Relaxed structures from a DFT study of an adlayer of Me-amd on Al/Cu-terminated η2-CuAl(001) (axes b < c < a)

They can include metastable forms and reference structures, such as a clean host or a free molecule. Learned potentials proposed many of the starting structures, and made any amorphous part.

A slab (Al60C4Cu55H9N2), relaxed in rev-vdW-DF2 with the first 80 atoms held:
130
Lattice="11.861 0 0 -5.7262 10.3872 0 0 0 30" pbc="T T F"
Al 3.222 1.439 6
Cu 5.719 1.651 6.026
Al -0.295 3.516 6
Cu 2.202 3.728 6.026
Al 8.048 5.594 6
Cu -1.315 5.806 6.026
Al 4.531 7.671 6
Cu 7.028 7.883 6.026
Al 1.013 9.749 6
Cu 3.511 9.961 6.026
Al 8.217 1.863 6.053
Al 4.699 3.94 6.053
Al 1.182 6.018 6.053
Al -2.335 8.095 6.053
Al 6.008 10.173 6.053
Cu 1.074 1.818 7.314
Cu 9.417 3.895 7.314
Cu 5.9 5.973 7.314
Cu 2.382 8.05 7.314
Cu -1.135 10.128 7.314
Cu 10.333 1.429 7.399
Cu 6.815 3.507 7.399
Cu 3.298 5.584 7.399
Cu -0.219 7.662 7.399
Cu -3.737 9.739 7.399
Al 5.745 1.694 8.638
Al 2.228 3.772 8.638
Al -1.29 5.849 8.638
Al 7.054 7.926 8.638
Al 3.536 10.004 8.638
Al 2.954 0.985 8.86
Al -0.563 3.063 8.86
Al 7.78 5.14 8.86
Al 4.263 7.217 8.86
Al 0.745 9.295 8.86
Al 0.163 0.276 9.083
Al 8.507 2.353 9.083
Al 4.989 4.431 9.083
Al 1.472 6.508 9.083
Al -2.046 8.586 9.083
Cu 7.436 0.541 10.321
Cu 3.919 2.618 10.321
Cu 0.401 4.696 10.321
Cu -3.116 6.773 10.321
Cu 5.227 8.851 10.321
Cu 4.834 0.152 10.406
Cu 1.317 2.229 10.406
Cu -2.201 4.307 10.406
Cu 6.143 6.384 10.406
Cu 2.625 8.462 10.406
Al 9.552 0.107 11.668
Cu 0.189 0.319 11.694
Al 2.686 0.531 11.72
Al 6.035 2.185 11.668
Cu 8.532 2.397 11.694
Al -0.832 2.608 11.72
Al 2.517 4.262 11.668
Cu 5.015 4.474 11.694
Al 7.512 4.686 11.72
Al -1 6.34 11.668
Cu 1.497 6.551 11.694
Al 3.995 6.763 11.72
Al -4.518 8.417 11.668
Cu -2.02 8.629 11.694
Al 0.477 8.841 11.72
Cu 7.404 0.486 12.982
Cu 3.886 2.564 12.982
Cu 0.369 4.641 12.982
Cu -3.148 6.718 12.982
Cu 5.195 8.796 12.982
Cu 4.802 0.097 13.067
Cu 1.284 2.175 13.067
Cu -2.233 4.252 13.067
Cu 6.111 6.33 13.067
Cu 2.593 8.407 13.067
Al 0.214 0.362 14.305
Al 8.557 2.44 14.305
Al 5.04 4.517 14.305
Al 1.523 6.595 14.305
Al -1.995 8.672 14.305
Al 5.779 1.774 14.526
Al 2.264 3.841 14.533
Al -1.251 5.918 14.532
Al 7.093 7.995 14.528
Al 3.574 10.034 14.564
Al -0.535 3.117 14.745
Al 7.807 5.178 14.743
Al 4.312 7.243 14.735
Al 0.745 9.346 14.738
Al 2.981 1.038 14.759
Cu 10.231 1.316 16.035
Cu 7.687 0.942 16.084
Cu 6.77 3.345 16.091
Cu 3.204 5.46 16.074
Cu -0.294 7.52 16.074
Cu -3.815 9.597 16.068
Cu 4.179 3.062 16.183
Cu 0.654 5.142 16.188
Cu -2.853 7.195 16.18
Cu 5.466 9.312 16.189
Al 0.572 0.987 17.105
Al 5.411 5.16 17.083
Al 1.928 7.301 17.115
Al -1.611 9.305 17.11
Cu -0.485 3.194 17.242
Cu 7.869 5.249 17.238
Cu 4.348 7.422 17.225
Cu 0.85 9.47 17.242
Cu 3.049 1.141 17.263
Al 5.543 1.316 17.301
Al 1.987 3.383 17.299
Al -1.573 5.359 17.259
Al 6.824 7.534 17.285
Al 8.841 2.813 17.484
Al 3.361 9.84 17.545
N 8.576 2.253 19.331
N 9.406 0.046 19.37
H 7.369 3.961 19.464
H 4.383 8.467 19.576
C 9.059 1.186 19.988
C 7.951 3.314 20.138
C 4.251 9.363 20.201
H 8.692 3.959 20.641
H 5.248 9.63 20.593
H 7.255 2.905 20.886
H 3.594 9.09 21.041
C 9.218 1.257 21.49
H 10.168 0.805 21.797
H 9.2 2.285 21.857
H 8.414 0.697 21.996

A slab (Al60C4Cu55H9N2), relaxed in rev-vdW-DF2 with the first 80 atoms held:
130
Lattice="11.861 0 0 -5.7262 10.3872 0 0 0 30" pbc="T T F"
Al 3.222 1.439 6
Cu 5.719 1.651 6.026
Al -0.295 3.516 6
Cu 2.202 3.728 6.026
Al 8.048 5.594 6
Cu -1.315 5.806 6.026
Al 4.531 7.671 6
Cu 7.028 7.883 6.026
Al 1.013 9.749 6
Cu 3.511 9.961 6.026
Al 8.217 1.863 6.053
Al 4.699 3.94 6.053
Al 1.182 6.018 6.053
Al -2.335 8.095 6.053
Al 6.008 10.173 6.053
Cu 1.074 1.818 7.314
Cu 9.417 3.895 7.314
Cu 5.9 5.973 7.314
Cu 2.382 8.05 7.314
Cu -1.135 10.128 7.314
Cu 10.333 1.429 7.399
Cu 6.815 3.507 7.399
Cu 3.298 5.584 7.399
Cu -0.219 7.662 7.399
Cu -3.737 9.739 7.399
Al 5.745 1.694 8.638
Al 2.228 3.772 8.638
Al -1.29 5.849 8.638
Al 7.054 7.926 8.638
Al 3.536 10.004 8.638
Al 2.954 0.985 8.86
Al -0.563 3.063 8.86
Al 7.78 5.14 8.86
Al 4.263 7.217 8.86
Al 0.745 9.295 8.86
Al 0.163 0.276 9.083
Al 8.507 2.353 9.083
Al 4.989 4.431 9.083
Al 1.472 6.508 9.083
Al -2.046 8.586 9.083
Cu 7.436 0.541 10.321
Cu 3.919 2.618 10.321
Cu 0.401 4.696 10.321
Cu -3.116 6.773 10.321
Cu 5.227 8.851 10.321
Cu 4.834 0.152 10.406
Cu 1.317 2.229 10.406
Cu -2.201 4.307 10.406
Cu 6.143 6.384 10.406
Cu 2.625 8.462 10.406
Al 9.552 0.107 11.668
Cu 0.189 0.319 11.694
Al 2.686 0.531 11.72
Al 6.035 2.185 11.668
Cu 8.532 2.397 11.694
Al -0.832 2.608 11.72
Al 2.517 4.262 11.668
Cu 5.015 4.474 11.694
Al 7.512 4.686 11.72
Al -1 6.34 11.668
Cu 1.497 6.551 11.694
Al 3.995 6.763 11.72
Al -4.518 8.417 11.668
Cu -2.02 8.629 11.694
Al 0.477 8.841 11.72
Cu 7.404 0.486 12.982
Cu 3.886 2.564 12.982
Cu 0.369 4.641 12.982
Cu -3.148 6.718 12.982
Cu 5.195 8.796 12.982
Cu 4.802 0.097 13.067
Cu 1.284 2.175 13.067
Cu -2.233 4.252 13.067
Cu 6.111 6.33 13.067
Cu 2.593 8.407 13.067
Al 0.214 0.362 14.305
Al 8.557 2.44 14.305
Al 5.04 4.517 14.305
Al 1.523 6.595 14.305
Al -1.995 8.672 14.305
Al 5.78 1.774 14.526
Al 2.264 3.841 14.533
Al -1.251 5.918 14.532
Al 7.093 7.995 14.528
Al 3.574 10.034 14.564
Al -0.535 3.117 14.744
Al 7.807 5.178 14.743
Al 4.312 7.243 14.736
Al 0.745 9.346 14.738
Al 2.981 1.038 14.758
Cu 10.231 1.315 16.035
Cu 7.688 0.942 16.085
Cu 6.77 3.345 16.091
Cu 3.205 5.46 16.075
Cu -0.294 7.52 16.074
Cu -3.815 9.597 16.068
Cu 4.179 3.062 16.183
Cu 0.654 5.143 16.188
Cu -2.853 7.195 16.181
Cu 5.466 9.312 16.19
Al 0.572 0.987 17.105
Al 5.412 5.16 17.084
Al 1.928 7.301 17.114
Al -1.611 9.305 17.11
Cu -0.484 3.194 17.241
Cu 7.869 5.249 17.238
Cu 4.348 7.422 17.226
Cu 0.85 9.47 17.241
Cu 3.049 1.141 17.263
Al 5.544 1.316 17.302
Al 1.987 3.383 17.299
Al -1.573 5.359 17.259
Al 6.824 7.534 17.287
Al 8.842 2.813 17.483
Al 3.361 9.84 17.545
N 8.584 2.256 19.332
N 9.401 0.043 19.371
H 7.396 3.978 19.466
H 4.354 8.456 19.58
C 9.061 1.185 19.989
C 7.972 3.323 20.14
C 4.234 9.355 20.204
H 8.721 3.959 20.642
H 5.234 9.609 20.595
H 7.272 2.921 20.889
H 3.575 9.091 21.046
C 9.222 1.258 21.49
H 10.165 0.791 21.799
H 9.219 2.287 21.854
H 8.409 0.712 21.997

A slab (Al60C4Cu55H9N2), relaxed in rev-vdW-DF2 with the first 80 atoms held:
130
Lattice="11.861 0 0 -5.7262 10.3872 0 0 0 30" pbc="T T F"
Al 3.222 1.439 6
Cu 5.719 1.651 6.026
Al -0.295 3.516 6
Cu 2.202 3.728 6.026
Al 8.048 5.594 6
Cu -1.315 5.806 6.026
Al 4.531 7.671 6
Cu 7.028 7.883 6.026
Al 1.013 9.749 6
Cu 3.511 9.961 6.026
Al 8.217 1.863 6.053
Al 4.699 3.94 6.053
Al 1.182 6.018 6.053
Al -2.335 8.095 6.053
Al 6.008 10.173 6.053
Cu 1.074 1.818 7.314
Cu 9.417 3.895 7.314
Cu 5.9 5.973 7.314
Cu 2.382 8.05 7.314
Cu -1.135 10.128 7.314
Cu 10.333 1.429 7.399
Cu 6.815 3.507 7.399
Cu 3.298 5.584 7.399
Cu -0.219 7.662 7.399
Cu -3.737 9.739 7.399
Al 5.745 1.694 8.638
Al 2.228 3.772 8.638
Al -1.29 5.849 8.638
Al 7.054 7.926 8.638
Al 3.536 10.004 8.638
Al 2.954 0.985 8.86
Al -0.563 3.063 8.86
Al 7.78 5.14 8.86
Al 4.263 7.217 8.86
Al 0.745 9.295 8.86
Al 0.163 0.276 9.083
Al 8.507 2.353 9.083
Al 4.989 4.431 9.083
Al 1.472 6.508 9.083
Al -2.046 8.586 9.083
Cu 7.436 0.541 10.321
Cu 3.919 2.618 10.321
Cu 0.401 4.696 10.321
Cu -3.116 6.773 10.321
Cu 5.227 8.851 10.321
Cu 4.834 0.152 10.406
Cu 1.317 2.229 10.406
Cu -2.201 4.307 10.406
Cu 6.143 6.384 10.406
Cu 2.625 8.462 10.406
Al 9.552 0.107 11.668
Cu 0.189 0.319 11.694
Al 2.686 0.531 11.72
Al 6.035 2.185 11.668
Cu 8.532 2.397 11.694
Al -0.832 2.608 11.72
Al 2.517 4.262 11.668
Cu 5.015 4.474 11.694
Al 7.512 4.686 11.72
Al -1 6.34 11.668
Cu 1.497 6.551 11.694
Al 3.995 6.763 11.72
Al -4.518 8.417 11.668
Cu -2.02 8.629 11.694
Al 0.477 8.841 11.72
Cu 7.404 0.486 12.982
Cu 3.886 2.564 12.982
Cu 0.369 4.641 12.982
Cu -3.148 6.718 12.982
Cu 5.195 8.796 12.982
Cu 4.802 0.097 13.067
Cu 1.284 2.175 13.067
Cu -2.233 4.252 13.067
Cu 6.111 6.33 13.067
Cu 2.593 8.407 13.067
Al 0.214 0.362 14.305
Al 8.557 2.44 14.305
Al 5.04 4.517 14.305
Al 1.523 6.595 14.305
Al -1.995 8.672 14.305
Al 2.262 3.852 14.526
Al -1.253 5.919 14.533
Al 7.093 7.996 14.532
Al 3.576 10.073 14.528
Al 5.783 1.724 14.565
Al 2.954 1.037 14.739
Al 7.808 5.194 14.745
Al 4.29 7.256 14.743
Al 0.795 9.321 14.735
Al -0.537 3.115 14.759
Cu 6.714 3.393 16.035
Cu 10.255 1.287 16.068
Cu 4.17 3.019 16.084
Cu 3.252 5.422 16.091
Cu -0.313 7.537 16.075
Cu -3.812 9.598 16.074
Cu 7.675 1.003 16.19
Cu 0.662 5.139 16.183
Cu -2.863 7.22 16.188
Cu 5.49 9.272 16.18
Al 0.598 0.995 17.11
Al 8.916 3.065 17.105
Al 1.894 7.238 17.083
Al -1.59 9.379 17.114
Cu 3.059 1.161 17.242
Cu 7.859 5.271 17.241
Cu 4.351 7.327 17.238
Cu 0.831 9.5 17.225
Cu -0.468 3.218 17.263
Al 2.026 3.394 17.301
Al -1.53 5.46 17.299
Al 6.771 7.436 17.259
Al 3.307 9.612 17.286
Al 5.57 1.531 17.546
Al 5.324 4.891 17.483
N 5.063 4.333 19.331
N 5.887 2.123 19.371
H 3.862 6.044 19.467
H 6.572 0.151 19.579
C 5.545 3.265 19.988
C 4.447 5.397 20.139
C 6.449 1.049 20.203
H 7.449 1.307 20.594
H 5.193 6.041 20.636
H 3.755 4.992 20.893
H 5.79 0.783 21.045
C 5.709 3.341 21.489
H 6.646 2.865 21.799
H 5.719 4.372 21.849
H 4.89 2.808 22

A slab (Al60C8Cu55H18N4), relaxed in rev-vdW-DF2 with the first 80 atoms held:
145
Lattice="11.861 0 0 -5.7262 10.3872 0 0 0 30" pbc="T T F"
Al 3.222 1.439 6
Cu 5.719 1.651 6.026
Al -0.295 3.516 6
Cu 2.202 3.728 6.026
Al 8.048 5.594 6
Cu -1.315 5.806 6.026
Al 4.531 7.671 6
Cu 7.028 7.883 6.026
Al 1.013 9.749 6
Cu 3.511 9.961 6.026
Al 8.217 1.863 6.053
Al 4.699 3.94 6.053
Al 1.182 6.018 6.053
Al -2.335 8.095 6.053
Al 6.008 10.173 6.053
Cu 1.074 1.818 7.314
Cu 9.417 3.895 7.314
Cu 5.9 5.973 7.314
Cu 2.382 8.05 7.314
Cu -1.135 10.128 7.314
Cu 10.333 1.429 7.399
Cu 6.815 3.507 7.399
Cu 3.298 5.584 7.399
Cu -0.219 7.662 7.399
Cu -3.737 9.739 7.399
Al 5.745 1.694 8.638
Al 2.228 3.772 8.638
Al -1.29 5.849 8.638
Al 7.054 7.926 8.638
Al 3.536 10.004 8.638
Al 2.954 0.985 8.86
Al -0.563 3.063 8.86
Al 7.78 5.14 8.86
Al 4.263 7.217 8.86
Al 0.745 9.295 8.86
Al 0.163 0.276 9.083
Al 8.507 2.353 9.083
Al 4.989 4.431 9.083
Al 1.472 6.508 9.083
Al -2.046 8.586 9.083
Cu 7.436 0.541 10.321
Cu 3.919 2.618 10.321
Cu 0.401 4.696 10.321
Cu -3.116 6.773 10.321
Cu 5.227 8.851 10.321
Cu 4.834 0.152 10.406
Cu 1.317 2.229 10.406
Cu -2.201 4.307 10.406
Cu 6.143 6.384 10.406
Cu 2.625 8.462 10.406
Al 9.552 0.107 11.668
Cu 0.189 0.319 11.694
Al 2.686 0.531 11.72
Al 6.035 2.185 11.668
Cu 8.532 2.397 11.694
Al -0.832 2.608 11.72
Al 2.517 4.262 11.668
Cu 5.015 4.474 11.694
Al 7.512 4.686 11.72
Al -1 6.34 11.668
Cu 1.497 6.551 11.694
Al 3.995 6.763 11.72
Al -4.518 8.417 11.668
Cu -2.02 8.629 11.694
Al 0.477 8.841 11.72
Cu 7.404 0.486 12.982
Cu 3.886 2.564 12.982
Cu 0.369 4.641 12.982
Cu -3.148 6.718 12.982
Cu 5.195 8.796 12.982
Cu 4.802 0.097 13.067
Cu 1.284 2.175 13.067
Cu -2.233 4.252 13.067
Cu 6.111 6.33 13.067
Cu 2.593 8.407 13.067
Al 0.214 0.362 14.305
Al 8.557 2.44 14.305
Al 5.04 4.517 14.305
Al 1.523 6.595 14.305
Al -1.995 8.672 14.305
Al 5.785 1.739 14.547
Al 2.259 3.86 14.524
Al -1.25 5.926 14.525
Al 7.09 7.996 14.524
Al 3.564 10.032 14.571
Al 2.948 1.028 14.728
Al -0.54 3.117 14.736
Al 7.803 5.177 14.732
Al 4.306 7.232 14.722
Al 0.763 9.326 14.718
Cu 10.238 1.31 16.021
Cu 7.672 0.972 16.123
Cu 4.16 3.012 16.064
Cu 6.744 3.356 16.067
Cu 3.248 5.435 16.095
Cu -0.304 7.533 16.069
Cu -3.817 9.584 16.067
Cu 0.663 5.153 16.186
Cu -2.868 7.192 16.177
Cu 5.462 9.284 16.189
Al 0.571 0.974 17.095
Al 1.926 7.316 17.082
Al -1.585 9.366 17.094
Cu 3.037 1.146 17.218
Cu -0.467 3.195 17.22
Cu 7.846 5.214 17.222
Al -1.585 5.356 17.23
Cu 4.341 7.368 17.208
Al 6.763 7.408 17.233
Cu 0.842 9.51 17.207
Al 2.013 3.386 17.282
Al 5.572 1.511 17.497
Al 8.845 2.817 17.451
Al 5.31 4.857 17.479
Al 3.365 9.85 17.542
N 8.824 2.327 19.343
N 4.908 4.29 19.322
N 9.502 0.067 19.361
N 5.606 2.037 19.373
H 4.288 6.281 19.457
H 6.593 0.207 19.624
H 7.799 4.138 19.589
H 4.272 8.437 19.584
C 9.339 1.255 19.964
C 5.103 3.129 19.968
C 4.318 5.387 20.098
C 5.982 0.9 20.225
C 8.458 3.48 20.178
C 4.331 9.364 20.172
H 3.276 5.179 20.4
H 5.398 9.515 20.415
H 9.333 4.085 20.474
H 5.106 0.331 20.583
H 4.91 5.636 20.995
H 6.586 1.215 21.091
H 7.907 3.176 21.084
H 3.767 9.209 21.108
C 9.775 1.384 21.409
C 4.705 3.062 21.426
H 10.721 0.853 21.568
H 3.694 3.472 21.554
H 9.922 2.427 21.698
H 4.704 2.041 21.812
H 9.035 0.938 22.094
H 5.378 3.67 22.053

A slab (Al60C8Cu55H18N4), relaxed in rev-vdW-DF2 with the first 80 atoms held:
145
Lattice="11.861 0 0 -5.7262 10.3872 0 0 0 30" pbc="T T F"
Al 3.222 1.439 6
Cu 5.719 1.651 6.026
Al -0.295 3.516 6
Cu 2.202 3.728 6.026
Al 8.048 5.594 6
Cu -1.315 5.806 6.026
Al 4.531 7.671 6
Cu 7.028 7.883 6.026
Al 1.013 9.749 6
Cu 3.511 9.961 6.026
Al 8.217 1.863 6.053
Al 4.699 3.94 6.053
Al 1.182 6.018 6.053
Al -2.335 8.095 6.053
Al 6.008 10.173 6.053
Cu 1.074 1.818 7.314
Cu 9.417 3.895 7.314
Cu 5.9 5.973 7.314
Cu 2.382 8.05 7.314
Cu -1.135 10.128 7.314
Cu 10.333 1.429 7.399
Cu 6.815 3.507 7.399
Cu 3.298 5.584 7.399
Cu -0.219 7.662 7.399
Cu -3.737 9.739 7.399
Al 5.745 1.694 8.638
Al 2.228 3.772 8.638
Al -1.29 5.849 8.638
Al 7.054 7.926 8.638
Al 3.536 10.004 8.638
Al 2.954 0.985 8.86
Al -0.563 3.063 8.86
Al 7.78 5.14 8.86
Al 4.263 7.217 8.86
Al 0.745 9.295 8.86
Al 0.163 0.276 9.083
Al 8.507 2.353 9.083
Al 4.989 4.431 9.083
Al 1.472 6.508 9.083
Al -2.046 8.586 9.083
Cu 7.436 0.541 10.321
Cu 3.919 2.618 10.321
Cu 0.401 4.696 10.321
Cu -3.116 6.773 10.321
Cu 5.227 8.851 10.321
Cu 4.834 0.152 10.406
Cu 1.317 2.229 10.406
Cu -2.201 4.307 10.406
Cu 6.143 6.384 10.406
Cu 2.625 8.462 10.406
Al 9.552 0.107 11.668
Cu 0.189 0.319 11.694
Al 2.686 0.531 11.72
Al 6.035 2.185 11.668
Cu 8.532 2.397 11.694
Al -0.832 2.608 11.72
Al 2.517 4.262 11.668
Cu 5.015 4.474 11.694
Al 7.512 4.686 11.72
Al -1 6.34 11.668
Cu 1.497 6.551 11.694
Al 3.995 6.763 11.72
Al -4.518 8.417 11.668
Cu -2.02 8.629 11.694
Al 0.477 8.841 11.72
Cu 7.404 0.486 12.982
Cu 3.886 2.564 12.982
Cu 0.369 4.641 12.982
Cu -3.148 6.718 12.982
Cu 5.195 8.796 12.982
Cu 4.802 0.097 13.067
Cu 1.284 2.175 13.067
Cu -2.233 4.252 13.067
Cu 6.111 6.33 13.067
Cu 2.593 8.407 13.067
Al 0.214 0.362 14.305
Al 8.557 2.44 14.305
Al 5.04 4.517 14.305
Al 1.523 6.595 14.305
Al -1.995 8.672 14.305
Al 2.268 3.817 14.547
Al -1.258 5.938 14.524
Al 7.094 8.004 14.525
Al 3.573 10.073 14.524
Al 5.773 1.722 14.572
Al 2.972 1.016 14.718
Al -0.569 3.106 14.728
Al 7.803 5.194 14.735
Al 4.286 7.254 14.732
Al 0.788 9.309 14.723
Cu 6.722 3.388 16.02
Cu 10.254 1.274 16.067
Cu 4.156 3.049 16.123
Cu 0.644 5.089 16.065
Cu 3.228 5.433 16.067
Cu -0.268 7.512 16.095
Cu -3.821 9.61 16.07
Cu 7.671 0.973 16.188
Cu -2.853 7.23 16.186
Cu 5.476 9.269 16.177
Al 0.625 1.057 17.094
Al 8.915 3.052 17.094
Al -1.59 9.393 17.082
Cu 3.053 1.2 17.208
Cu -0.479 3.223 17.218
Cu 7.878 5.273 17.219
Cu 4.33 7.291 17.222
Al 6.76 7.434 17.23
Cu 0.825 9.444 17.208
Al 3.246 9.485 17.232
Al -1.503 5.463 17.282
Al 5.329 4.895 17.45
Al 5.576 1.541 17.542
Al 2.057 3.588 17.497
Al 1.794 6.934 17.48
N 5.312 4.406 19.343
N 1.393 6.367 19.323
N 5.998 2.148 19.359
N 2.095 4.115 19.372
H 0.777 8.359 19.462
H 6.509 0.135 19.579
H 3.095 2.292 19.625
H 4.283 6.214 19.592
C 5.835 3.336 19.962
C 1.589 5.205 19.968
C 0.8 7.462 20.099
C 6.566 1.062 20.166
C 2.478 2.98 20.224
C 4.946 5.558 20.178
H 7.635 1.221 20.399
H -0.245 7.255 20.393
H 5.821 6.167 20.47
H 1.605 2.403 20.58
H 1.386 7.704 21.002
H 6.013 0.904 21.107
H 3.077 3.299 21.093
H 4.401 5.254 21.086
C 6.281 3.468 21.403
C 1.19 5.134 21.425
H 7.234 2.946 21.554
H 0.183 5.555 21.557
H 6.42 4.513 21.691
H 1.176 4.11 21.804
H 5.551 3.015 22.094
H 1.87 5.729 22.057

A slab (Al60C8Cu55H18N4), relaxed in rev-vdW-DF2 with the first 80 atoms held:
145
Lattice="11.861 0 0 -5.7262 10.3872 0 0 0 30" pbc="T T F"
Al 3.222 1.439 6
Cu 5.719 1.651 6.026
Al -0.295 3.516 6
Cu 2.202 3.728 6.026
Al 8.048 5.594 6
Cu -1.315 5.806 6.026
Al 4.531 7.671 6
Cu 7.028 7.883 6.026
Al 1.013 9.749 6
Cu 3.511 9.961 6.026
Al 8.217 1.863 6.053
Al 4.699 3.94 6.053
Al 1.182 6.018 6.053
Al -2.335 8.095 6.053
Al 6.008 10.173 6.053
Cu 1.074 1.818 7.314
Cu 9.417 3.895 7.314
Cu 5.9 5.973 7.314
Cu 2.382 8.05 7.314
Cu -1.135 10.128 7.314
Cu 10.333 1.429 7.399
Cu 6.815 3.507 7.399
Cu 3.298 5.584 7.399
Cu -0.219 7.662 7.399
Cu -3.737 9.739 7.399
Al 5.745 1.694 8.638
Al 2.228 3.772 8.638
Al -1.29 5.849 8.638
Al 7.054 7.926 8.638
Al 3.536 10.004 8.638
Al 2.954 0.985 8.86
Al -0.563 3.063 8.86
Al 7.78 5.14 8.86
Al 4.263 7.217 8.86
Al 0.745 9.295 8.86
Al 0.163 0.276 9.083
Al 8.507 2.353 9.083
Al 4.989 4.431 9.083
Al 1.472 6.508 9.083
Al -2.046 8.586 9.083
Cu 7.436 0.541 10.321
Cu 3.919 2.618 10.321
Cu 0.401 4.696 10.321
Cu -3.116 6.773 10.321
Cu 5.227 8.851 10.321
Cu 4.834 0.152 10.406
Cu 1.317 2.229 10.406
Cu -2.201 4.307 10.406
Cu 6.143 6.384 10.406
Cu 2.625 8.462 10.406
Al 9.552 0.107 11.668
Cu 0.189 0.319 11.694
Al 2.686 0.531 11.72
Al 6.035 2.185 11.668
Cu 8.532 2.397 11.694
Al -0.832 2.608 11.72
Al 2.517 4.262 11.668
Cu 5.015 4.474 11.694
Al 7.512 4.686 11.72
Al -1 6.34 11.668
Cu 1.497 6.551 11.694
Al 3.995 6.763 11.72
Al -4.518 8.417 11.668
Cu -2.02 8.629 11.694
Al 0.477 8.841 11.72
Cu 7.404 0.486 12.982
Cu 3.886 2.564 12.982
Cu 0.369 4.641 12.982
Cu -3.148 6.718 12.982
Cu 5.195 8.796 12.982
Cu 4.802 0.097 13.067
Cu 1.284 2.175 13.067
Cu -2.233 4.252 13.067
Cu 6.111 6.33 13.067
Cu 2.593 8.407 13.067
Al 0.214 0.362 14.305
Al 8.557 2.44 14.305
Al 5.04 4.517 14.305
Al 1.523 6.595 14.305
Al -1.995 8.672 14.305
Al 2.267 3.817 14.547
Al -1.258 5.938 14.524
Al 7.094 8.004 14.525
Al 3.573 10.074 14.524
Al 5.773 1.722 14.572
Al 2.972 1.017 14.719
Al -0.569 3.106 14.728
Al 7.804 5.195 14.735
Al 4.286 7.254 14.732
Al 0.789 9.309 14.723
Cu 6.722 3.388 16.02
Cu 10.254 1.274 16.067
Cu 4.156 3.05 16.123
Cu 0.644 5.09 16.065
Cu 3.228 5.433 16.066
Cu -0.268 7.513 16.095
Cu -3.821 9.611 16.07
Cu 7.671 0.974 16.189
Cu -2.853 7.231 16.187
Cu 5.476 9.27 16.176
Al 0.625 1.057 17.094
Al 8.915 3.052 17.095
Al -1.59 9.394 17.082
Cu 3.053 1.201 17.208
Cu -0.479 3.224 17.218
Cu 7.878 5.274 17.219
Cu 4.33 7.292 17.221
Al 6.76 7.434 17.229
Cu 0.825 9.446 17.208
Al 3.247 9.486 17.232
Al -1.503 5.464 17.283
Al 5.329 4.896 17.449
Al 5.576 1.542 17.543
Al 2.057 3.589 17.498
Al 1.795 6.936 17.479
N 5.314 4.409 19.342
N 1.4 6.371 19.323
N 5.994 2.149 19.36
N 2.094 4.117 19.372
H 0.808 8.37 19.467
H 6.492 0.134 19.584
H 3.092 2.293 19.627
H 4.287 6.218 19.591
C 5.834 3.338 19.962
C 1.591 5.209 19.968
C 0.819 7.472 20.102
C 6.557 1.062 20.169
C 2.474 2.982 20.226
C 4.951 5.562 20.177
H 7.626 1.214 20.4
H -0.228 7.276 20.394
H 5.827 6.169 20.467
H 1.6 2.407 20.58
H 1.407 7.704 21.006
H 6.003 0.91 21.11
H 3.071 3.301 21.095
H 4.406 5.259 21.086
C 6.281 3.471 21.402
C 1.192 5.138 21.426
H 7.228 2.94 21.557
H 0.194 5.578 21.561
H 6.432 4.516 21.686
H 1.16 4.113 21.798
H 5.546 3.03 22.096
H 1.885 5.716 22.059
